Computed values

According to rev-vdW-DF2//r²SCAN+rVV10, the removal of one surface atom as SiF3(g) on initially bare 4H-SiC(112̄0) after adsorption of 11.2 HF per nm² (1.07 nm² surface cell) (remark: not checked against measurements; a rebuilt layer, which a real surface needn't reach; an upper bound) has a minimum removal energy over the sites sampled, any ligands coming from the surface of 4.16 eV. At the RPBE//r²SCAN+rVV10 level, the removal of one surface atom as AlI(g) on Al(100) slab, initially bare, with I surface coverage of 0.8 atoms per square nanometre (1.27 nm² surface cell) (remark: not checked against measurements; an upper bound) shows a minimum removal energy over the sites sampled, any ligands coming from the surface of 1.73 eV.